First-principles data

With PET-OMat-S (machine-learned potential), we obtain for tetragonal Ti4CrC4 in I4/m, no. 87 an arithmetic mean of the Voigt and Reuss shear moduli of 124.2 GPa, a Young's modulus (Voigt–Reuss–Hill average) of 309.4 GPa, an elastic constant C11 of 381.6 GPa, an elastic constant C12 of 118.8 GPa, an elastic constant C13 of 95.43 GPa and an elastic constant C33 of 441.6 GPa.
Calculations on tetragonal PtNi3Si2 in P4mm, no. 99 with MACE-MPA-0 (machine-learned potential) yield an arithmetic mean of the Voigt and Reuss shear moduli of 40.61 GPa, a Young's modulus (Voigt–Reuss–Hill average) of 113.8 GPa, an elastic constant C11 of 214.1 GPa, an elastic constant C12 of 186.8 GPa, an elastic constant C13 of 149.5 GPa and an elastic constant C33 of 325.4 GPa.